Calculated properties

Compound  System  Theory  Remark  Initial-state O 1s binding-energy shift (relative to its element's mean in the defect-free film) [eV]  Initial-state O 1s binding-energy shift (relative to the same atom without the defect) [eV]
low-density non-crystalline InGaZnO4 (mass density 4.75 g/cm³)  O atom (bonded to 3 In and 1 Zn; 3.35 Å from the defect) at interstitial H (charge -1; as a hydroxyl; nearest metals In at 2.7 Å, In at 2.8 Å, In at 2.8 Å, Ga at 2.8 Å and Ga at 2.9 Å)  r2SCAN meta-GGA  not checked against measurements; a learned potential made the glass; it may ionize in a larger cell; metals trap two of the electrons, and in HSE06 such forms are almost never as stable as charge +1; includes a lasting rearrangement of the glass; without the cell's charged background, about 0.2 eV higher per unit of positive charge; with the core hole its sign may differ  0.81  0.24